## B_Si at the a-Ti₀.₅₀Si₀.₅₀/Si contact (plane 3, site 2, 4 Si neighbours, sample 22)
HSE06 with spin–orbit coupling results
segregation energy E_seg from the bulk: -0.634 eV
electron Schottky barrier shift Δφ_Bn: 0.646 eV

## Cu Σ13(510) GB with the atom at its large-volume site removed and the atom at its small-volume site replaced by S
r2SCAN meta-GGA results
segregation energy per point defect: -0.441 eV
excess volume: 1.13 Å
specific resistance γ_R: 0.5324 fΩ m²

## a Σ13(510) grain boundary in Mo with B in hole 1 and B in hole 3
PET-MAD (a learned potential) results
segregation energy per point defect: -1.72 eV
grain boundary energy: -0.492 J/m^2
excess volume: 0.625 Å

## Sn-doped a-Ti₀.₅₀(Si,Ge)0.50/Si₀.₅Ge₀.₅ interface (sample 9, dopant on Si site 1 in layer 1, coordination 1 Ti + 2 Ge + 2 Si)
r²SCAN (our DFT code, on VASP's structure, k points: 4, spin orbit: False) results
segregation energy E_seg from the bulk: 0.0909 eV
electron Schottky barrier shift Δφ_Bn: -0.0577 eV

## O hopping along Ge(for Si⁰)-Si²⁺-CH2(for O) at a Si(110)/SiO2 interface, model H (entry 20: Si-Si 2.40 Å, Si-O-Si 129°) at +3.0% strain
PET-MAD (a learned potential) results
E_final − E_initial for the jump: 1.73 eV
migration energy barrier: 3.06 eV

## O adsorbed on monolayer Re on W/V(110)
PET-MAD (a learned potential) results
adsorption energy of oxygen at a coverage of 1/4 ML: -3.86 eV
incremental adsorption energy of O from 1/4 to 1/2 ML coverage: -3.92 eV
adsorption energy E_ads of the O added between 1/2 and 1 ML: -3.24 eV
perpendicular O vibrational frequency at 1/4 ML: 537 cm⁻¹

## a (11-22) grain boundary in Ru with C in hole 2 and C in hole 3
r2SCAN meta-GGA results
segregation energy per point defect: -0.969 eV
grain boundary energy: -0.525 J/m^2
excess volume: 0.420 Å
specific resistance γ_R: 0.6116 fΩ m²

## Ga_Si at the a-Co₀.₅₀Si₀.₅₀/Si contact (plane 3, site 1, 4 Si neighbours, sample 3)
PET-MAD (a learned potential, unrelaxed) results
segregation energy E_seg from the bulk: 0.127 eV